Simulation summary

We ran HSEsol on a Pd atom occupying a Ta lattice site in WC-type TaN (5.56% Pd substitution) and found that its density of states within about 0.4 eV of the Fermi level is 0.092 states/eV per atom.
We ran PBEsol on orthorhombic SnNiPt3Pd3 in Amm2 and found that its volume is 14.8 Å³/atom.
We ran r²SCAN on trigonal Cd2MgSe3 (10-10) in P-3m1 (10.3 Å thick film) and found that its electron affinity is 4.43 eV.
When the (111) surface of Cs2PoAt6 in Fm-3m (20.7 Å film) is calculated with HSE06, the ionization energy is 5.93 eV.
When cubic AlPtFeHf (110) in F-43m (8.7 Å thick film) is calculated with HSE06, the net magnetic moment is 0.51 μB/atom.
When a Cr atom occupying a Si lattice site in monoclinic Si2CN4 in Pc (sublattice concentration 1/8) is calculated with HSE06, the lattice constant a is 7.347 Å, the lattice constant b is 5.504 Å, the lattice constant c is 4.881 Å, the mean distance from the doped site to its 4 nearest neighbours is 1.825 Å and the change in volume per atom is 0.518 %.
When the neutral Pd vacancy (site 3 of 5) in tetragonal AgPd14Hf in P4/mmm (32 atoms per supercell, pure elements as reference) is calculated with PBEsol, the formation energy is 1.64 eV.
We ran LDA on a neutral Se vacancy (site 5 of 6) in TaMo3Se6Te2 in P1 (24-atom cell) and found that its density of states within about 0.4 eV of the Fermi level is 0.175 states/eV per atom.
When the neutral S self-interstitial in orthorhombic CuPS in Pnma (24 atoms per supercell, pure elements as reference) is calculated with PET-OMat-S (machine-learned potential), the formation energy is 1.54 eV.
We ran r²SCAN on the (010) surface of Mg2La3Pt2AuIn in Amm2 (6.6 Å film) and found that its density of states within about 0.2 eV of the Fermi level is 0.757 states/eV per atom.
When neutral antisite Se on the Pb sublattice (next to 4 S and 2 Te) in monoclinic Pb8S5SeTe2 in P2/m (32 atoms per supercell, pure elements as reference) is calculated with mBEEF (remark: doubtful: it includes the strain energy of another functional's geometry), the formation energy is 1.69 eV.
We ran r²SCAN on a Ni atom occupying a Ca lattice site in fluorite CaF2 (sublattice concentration 1/8) (remark: doubtful: the cell's symmetry or starting geometry may have kept it from a lower structure) and found that its mean distance from the doped site to its 8 nearest neighbours is 2.240 Å.
We ran r²SCAN on a N atom occupying an O lattice site (site 2 of 4) in monoclinic TiCaGe2O7 in C2 (sublattice concentration 1/21) and found that its lattice constant a is 6.886 Å, its lattice constant b is 8.496 Å, its lattice constant c is 4.798 Å, its mean distance from the doped site to its nearest neighbour is 1.801 Å and its change in volume per atom is 1.310 %.
When K2LiP in Cmcm is calculated with PET-OMat-S+D3(BJ) (machine-learned potential), the volume is 26.2 Å³/atom.
We ran r²SCAN on trigonal ordered TaW4.5Mo0.5 (10-10) in P-3m1 (3.9 Å thick film) and found that its work function is 4.25 eV.
We ran HSE06 on a (010) slab of LaPTe (slab thickness of about 8 Å, indexed in the ordered cell, Te atoms nearest the surface replaced with Se) and found that its ionization energy is 4.28 eV.
When tetragonal ordered Cd0.6Zn0.4Te in I-4m2 is calculated with PET-MAD-S 1.6 (machine-learned potential), the lowest optical phonon at the zone centre (negative if imaginary) is 31.00 cm⁻¹.
We ran PBEsol on neutral antisite Te on the Sc sublattice (site 1 of 3) in monoclinic Sc5AsTe5 in C2/m (33 atoms per supercell, pure elements as reference) and found that its formation energy is 3.74 eV.
We ran r²SCAN on orthorhombic Cu3Ca2O5 (100) in Cmmm (3.8 Å thick film) and found that its work function is 4.64 eV.
When orthorhombic Ga6ZnMg5 in Immm is calculated with PBEsol, the density of states within about 0.4 eV of the Fermi level is 0.345 states/eV per atom.
When PtAuAg10 in Cm is calculated with r²SCAN (remark: doubtful: it includes the strain energy of another functional's geometry), the formation energy is -0.02 eV/atom.
When tetragonal NbRuO4 (110) in I41md (4.8 Å thick film) is calculated with HISS, the theoretical band gap is 3.24 eV.
When tetragonal RuCaBN (100) in P4/nmm (7.1 Å thick film) is calculated with r²SCAN, the mean distance to the nearest neighbour is 1.832 Å, the distance between the film's outermost nuclei is 5.327 Å and the shortest distance between two atoms is 1.333 Å.
When the neutral Ag vacancy in monoclinic AgAuTe4 in P2/c (24 atoms per supercell, pure elements as reference) is calculated with PBEsol+D3(BJ) (remark: doubtful: it includes the strain energy of another functional's geometry), the formation energy is 0.90 eV.